orthorhombic intermetallic SrAu2Al5 [Immm]; r2SCAN; PDOS(E_F) of strontium 4d orbitals per eV per atom of Sr: 0.24; PDOS(E_F) of gold 5d orbitals per eV per atom of Au: 0.068; PDOS(E_F) of aluminum 3p orbitals per eV per atom of Al: 0.24
monoclinic gold tin fluoride (AuSnF) [C2]; r2SCAN; PDOS(E_F) of gold 5d orbitals per eV per atom of Au: 0.076; PDOS(E_F) of tin 5s orbitals per eV per atom of Sn: 0.039; PDOS(E_F) of tin 5p orbitals per eV per atom of Sn: 0.34; PDOS(E_F) of fluorine 2p orbitals per eV per atom of F: 0.028
tetragonal intermetallic FePd9Ag2 [P4/mmm]; r2SCAN; PDOS(E_F) of iron 3d orbitals per eV per atom of Fe: 0.61; PDOS(E_F) of palladium 4d orbitals per eV per atom of Pd: 0.88; PDOS(E_F) of silver 4d orbitals per eV per atom of Ag: 0.089
monoclinic intermetallic Ca2Cu3Zn2 [C2/m]; r2SCAN; PDOS(E_F) of calcium 3d orbitals per eV per atom of Ca: 0.49; PDOS(E_F) of copper 3d orbitals per eV per atom of Cu: 0.078; PDOS(E_F) of zinc 3d orbitals per eV per atom of Zn: 0.008